Simulation summary

Formula & Space group & Case & Functional & Remark & Result \\
\hline
oxygen vacancy near the a-La$_{2}$O$_{3}$/a-SiO$_{2}$ interface & - & within a-SiO$_{2}$, 1.6 Å beyond interface 1, first shell of 2 Si & r2SCAN & one site in one model; the defect moves or rebonds away from this site; not converged with the cell's size; the same calculation in HSE06 missed its lab check & transition level above valence band of amorphous La2O3 (+2/0) 1.88 eV \\
m-HfO$_{2}$ & - & magnesium–tungsten complex (Mg$_\text{Hf}$–W$_\text{Hf}$), energetically preferred configuration in each charge state & DD-r2SCAN & not checked against measurements & relaxation volume (charge -2, Fermi level at the valence band top) 0.7 Å³; relaxation volume (charge -2, Fermi level at the conduction band bottom) -1.8 Å³ \\
ZrHfO$_{4}$ & P2$_{1}$ & substitutional platinum on the hafnium site (Pt$_\text{Hf}$), atomically ordered alloy & r2SCAN & the spin is unsure & unpaired electrons (charge +2) 2; unpaired electrons (charge +1) 1; unpaired electrons (charge 0) 0.0; unpaired electrons (charge -1) 1; unpaired electrons (charge -2) 0.0; unpaired electrons (charge -4) 0.0 \\
IrAl & Pm-3m & Bi migration by the vacancy mechanism, on Al's site, paired with a vacancy of Al & r2SCAN & - & Bader charge of Bi (at the transition state) 0.70 e; magnetic moment of Bi (at the transition state) 0 μB; relaxation volume (at the transition state) 13.9 Å³; shortest Bi-Ir distance (at the transition state) 2.67 Å; shortest Bi-Al distance (at the transition state) 2.90 Å \\
Y$_{2}$O$_{3}$ in the amorphous state & - & reaction Y-O + H2 → Y-H + H-O of one molecule with one Y-O bond, at one 2.28 Å Y–O bond chosen for a low-energy product, with the attacked Y bonded to 6 O and the leaving O bonded to 4 Y at 89°, 100° and 134° to the bond & transition-state theory on r2SCAN+rVV10 & not checked against measurements; a learned potential made the glass; other bonds change too; may be several orders of magnitude too high; the search is unsure in glasses with a metal; the attacked bond doesn't fully break; no tunnelling or back reaction & log10 of the rate constant in s⁻¹ (once the molecule is beside the bond, 25 °C) 8.2; log10 of the rate per bond in s⁻¹ (in equilibrium with the gas at 1 bar, 25 °C) -3.7 \\
the reaction SiH2Cl2* → SiH2Cl* + Cl* on Ni/Si-terminated NiSi(111) precovered with 1.3 iPr-amd per nm² & - & 1.54 nm² cell, iPr-amd: N,N'-diisopropylacetamidinate & harmonic transition-state theory on r2SCAN+rVV10//rev-vdW-DF2 & the same calculation in rev-vdW-DF2 missed its lab check on clean surfaces' barriers & log10 of the forward rate constant in s⁻¹ (200 °C) 6.4; log10 of the forward rate constant in s⁻¹ (300 °C) 7.3; log10 of the forward rate constant in s⁻¹ (400 °C) 8.0; log10 of the backward rate constant in s⁻¹ (300 °C, per site at unit coverages) -4.1; log10 of the reaction probability per collision from the gas (300 °C, if the layer doesn't block it) -4.0 \\
bare (010) β-Ga$_{2}$O$_{3}$ & - & surface Ga atom (bonded to 3 O, and to S of the adsorbate; level with the adsorbate-free surface's top heavy atom; one of 2 alike) beside reacted H2S (split into SH (on Ga) and H (on O)), adsorbed at an areal density of 0.73/nm² & PBEsol ΔSCF on r2SCAN+rVV10 geometries & its lab check passed, but had no case like this; the surface is metastable, as it has a lower form; other products may be lower & core-level Ga 2p3/2 binding-energy shift (relative to the substrate's own line) 0.00 eV \\
interstitial O near the interface of HfO2/SiO2 on Si(110) & - & 1.1 Å into the amorphous SiO2 from interface 1, the upper (110) face of Si against SiO2, bonded to 2 Si at charge 0, bonded to 2 Si at charge -2 & TASK & one site in one model; one charge is only metastable; its rebonding leaves an atom further out short of a bond; the defect moves or rebonds away from this site; the same calculation in HSE06 missed its lab check & transition level above valence band of Si (0/-1) 4.90 eV; transition level above valence band of Si (0/-2) 2.62 eV \\
polar o-phase ZrO$_{2}$ (Pca21, No. 29) with S at an anion-site fraction of 1.56% & - & stress: 0, cell: Zr$_{32}$O$_{63}$S, polarization switching: homogeneous, path: via tetragonal & HSE06 on r2SCAN+rVV10 geometries & - & computed band gap (at the transition state) 4.6 eV \\
uncovered (111) face of rhodium & - & band of the symmetric Mo-O stretch of O bonded to Mo and Rh (one mode per cell) at the reacting site before the step MoO2Cl* → MoO2* + Cl* (earlier: MoO2Cl2 dissociates at its bond to Cl), 1.0 nm² supercell & rev-vdW-DF2 & such values missed their lab check in r2SCAN+rVV10 & harmonic wavenumber 799 cm-1 \\
interstitially incorporated Mo in amorphous GeSe$_{2}$ & - & charge state 0, averaged over cells & r2SCAN+rVV10 on r2SCAN geometries & not checked against measurements; a learned potential made the glass; an electronic state is unsure; the guest binds to a flaw of the glass in some cells; a lower path may be missing & barrier to migrate 10 Å from its lowest site 2.46 eV \\
cleavage of the Si-N bond of Si(OH)$_{3}$-N(SiH$_{3}$)$_{2}$, a silicon nitride model cluster, by H₂O with acetic acid assistance in water & - & 3 added explicit waters, c(etchant) = 1 mol/L, along the associative path & LC-ωPBE-D3(BJ)/SMD//B3LYP-D4 & this method missed its lab check & Gibbs energy of the reactant complex relative to the separated reactants (25 °C) 9.1 kJ/mol; Gibbs energy of the first transition state relative to the separated reactants (Si-O forms, 25 °C) 78.6 kJ/mol; Gibbs energy of the intermediate relative to the separated reactants (adduct, 25 °C) 53.2 kJ/mol; Gibbs energy of the product complex relative to the separated reactants (25 °C) -7.6 kJ/mol \\
atomic H adsorbed on Si-terminated tetragonal WSi2(112) precovered with 9.6 CO per nm² & - & 1.24 nm² cell & optB88-vdW//rev-vdW-DF2 & the same calculation in rev-vdW-DF2 missed its lab check on clean surfaces; the surface itself rearranges; the layer rearranges into a lower form than its reference; the search may have missed a lower arrangement of the layer; may include a further rebuilding of the surface; the layer is metastable & formation energy (against H2(g)) 1.76 eV; change in adsorption energy from the clean surface (positive if weaker) 2.34 eV \\
Ge(111), with one H on each top Ge atom & - & etch step (*Ge)GeH2Cl + HCl(g) → *GeH + GeH2Cl2(g) (HCl breaking the last Ge-Ge back bond), 1.25 nm² cell & r2SCAN+rVV10 & its k-points omit Γ, so the gap may be too wide & highest occupied level of the slab (before the step, relative to vacuum) -4.93 eV; lowest unoccupied level of the slab (before the step, relative to vacuum) -3.44 eV; highest occupied level of the slab (after the step, with any gaseous product gone, relative to vacuum) -4.69 eV \\
rearranged form of fluorinated α-Al2O3(1-102), with terminal F and bridging F, after replacing 2.5 O per nm² by 2 F each & - & surface unit cell of 1.22 nm² & r2SCAN+rVV10 & a rebuilt layer, which a real surface needn't reach & mean Bader charge before the modification (lifted surface Al bonded to 2 F of the added atoms) 2.62 e; mean Bader charge after the modification (lifted surface Al bonded to 2 F of the added atoms) 2.64 e; mean length of the intact back bonds to F before the modification (lifted surface Al bonded to 2 F of the added atoms) 1.823 Å; mean length of the intact back bonds to F after the modification (lifted surface Al bonded to 2 F of the added atoms) 1.836 Å \\
amorphous InGaO_x (In/Ga = 2/1) & - & O atom (bonded to 2 In and 1 Ga; 3.17 Å from the defect) at interstitial H (charge +1; as a hydroxyl; nearest metals In at 2.6 Å, In at 2.6 Å, In at 2.8 Å, Ga at 2.8 Å and Ga at 3.0 Å) & r2SCAN & such values missed their lab check; a learned potential made the glass & quadrupole coupling C_Q of ¹⁷O 5.41 MHz; field-gradient asymmetry η 0.89 \\